Simulation summary

[HSE06+D3(BJ)] NbW3Se8 (Pmm2): calculated band gap = 0.0 eV
[GW (G₀W₀@r2SCAN)] Zn2CdS3 (Cmc21): calculated band gap = 3.0 eV